DFT results

crystal & symmetry & theory & net spin magnetisation including spin-orbit coupling [μB per formula unit] \\
\hline
Nb6PtGe & Pm-3 & r2SCAN & 0.65 \\